First-principles data

TaWS4 (Cmm2) was studied in r²SCAN+rVV10, where its DOS at the Fermi level equals 0.33 per eV per atom.

Within r2SCAN meta-GGA, Hf3TaC2As2 (P3m1) is found to have a DOS at the Fermi level of 0.39 per eV per atom.

Within r2SCAN meta-GGA, HfZrAs2S2 (Imm2) is found to have a DOS at the Fermi level of 0.18 per eV per atom.

Ce4O4S3 (Pbam) was studied in r2SCAN meta-GGA, where its DOS at the Fermi level equals 1.19 per eV per atom.

Hf3NiGa2Al3 (P-62m) was studied in r2SCAN meta-GGA, where its DOS at the Fermi level equals 0.62 per eV per atom.

Within r2SCAN meta-GGA, BaMg2IrZn (P4/mmm) is found to have a DOS at the Fermi level of 0.52 per eV per atom.

Zn3Ga8 (Pm-3m) was studied in r2SCAN meta-GGA, where its DOS at the Fermi level equals 0.30 per eV per atom.

RuRhPt2 (I-4m2) was studied in r2SCAN meta-GGA, where its DOS at the Fermi level equals 1.05 per eV per atom.

Within r2SCAN meta-GGA, ScPt4Al3 (R-3m) is found to have a DOS at the Fermi level of 0.26 per eV per atom.

Ti2Pd4Pt (C2/m) was studied in r2SCAN meta-GGA, where its DOS at the Fermi level equals 0.43 per eV per atom.

V6FeGa (Pm-3) was studied in r2SCAN meta-GGA, where its DOS at the Fermi level equals 0.66 per eV per atom.

HfTaNb2 (P4/mmm) was studied in r2SCAN meta-GGA, where its DOS at the Fermi level equals 1.48 per eV per atom.

CmCrPo2O (C2/m) was studied in r2SCAN meta-GGA, where its DOS at the Fermi level equals 0.29 per eV per atom.

Within r2SCAN meta-GGA, NbNiRh (Amm2) is found to have a DOS at the Fermi level of 0.52 per eV per atom.

Ce3PuO7 (Cmcm) was studied in r²SCAN+U, where its DOS at the Fermi level equals 1.08 per eV per atom.

Hf4CoCuP2 (Pm) was studied in r2SCAN meta-GGA, where its DOS at the Fermi level equals 0.48 per eV per atom.